DFT results

| Crystal | Space group | Functional | Remark | E$_{f}$ [eV atom⁻¹] |
|---|---|---|---|---|
| Co$_{4}$Ag$_{3}$Pd | R-3m, no. 166 | MACE-MPA-0 (machine-learned potential) | - | 0.37 |
| AlIn$_{5}$As$_{6}$ | Cm, no. 8 | PBE | doubtful: it includes the strain energy of another functional's geometry | -0.28 |
| SnGe$_{5}$N$_{8}$ | I-4, no. 82 | PBEsol | - | -0.02 |
| Mg$_{2}$GeSiN$_{4}$ | Pc, no. 7 | PBE | doubtful: it includes the strain energy of another functional's geometry | -0.95 |
| AgCoGaO3 | Pmn21 | r2SCAN | doubtful: it includes the strain energy of another functional's geometry | -1.12 |
| Al2InB3N6 | Cm | MACE-MPA-0 (machine-learned potential) | - | -0.78 |
| Ge$_{2}$SnN$_{4}$ | Pm, no. 6 | PBEsol | doubtful | 0.02 |
| K4Sn5Si7P12 | Pm | PET-OMAD-S (machine-learned potential) | - | -0.23 |